Simulation summary

magnesium zinc iron oxide MgZnFe4O8 [R3m] by r2SCAN+U => G-modulus 78.7 GPa, elastic modulus 207 GPa, Poisson ratio 0.31, mass density 4.92 g/cm³, modulus of hydrostatic compression 183 GPa, Ranganathan–Ostoja-Starzewski anisotropy index 0.32
potassium nickel chloride K2NiCl4 [I4/mmm] by r2SCAN+U+rVV10 => G-modulus 13.6 GPa, elastic modulus 35.6 GPa, Poisson ratio 0.30, mass density 2.64 g/cm³, modulus of hydrostatic compression 30.2 GPa, Ranganathan–Ostoja-Starzewski anisotropy index 1.3